Simulation summary

| crystal | symmetry | method | remark | alloy formation enthalpy from the I-4m2 parent compounds CaZn2GaAl and LiZn2GaAl [meV per atom] |
|---|---|---|---|---|
| LiCaZn4Ga2Al2 | C222, no. 21 | optPBE-vdW | doubtful: the cell and its end members may not have kept one structure | 5.461 |